AlN, S-on-N substitution, charge 0, spin 1/2, about Cs symmetry, nucleus: N with 4 Al at 1.86 to 1.90 Å, 1.88 Å from the atom with the most spin, mean of 2 alike by r2SCAN on HSE06 geometries (remark: in a test radical the isotropic part was over 25% off the all-electron value) => a_iso(¹⁴N) 38.3 MHz, nitrogen-14 anisotropic hyperfine parameter (A∥ − a)/2 2.21 MHz
BN (F-43m, no. 216), Zn-on-B substitution, charge +1, spin 1, about C3v symmetry, nucleus: N with 4 B at 1.55 to 1.57 Å, 2.38 Å from the atom with the most spin, mean of 3 alike by DD-PBE0 on HSE06 geometries => a_iso(¹⁴N) 1.38 MHz, nitrogen-14 anisotropic hyperfine parameter (A∥ − a)/2 1.26 MHz, ¹⁴N NQCC 0.33 MHz, Voronoi spin population of the atom 0.039 electrons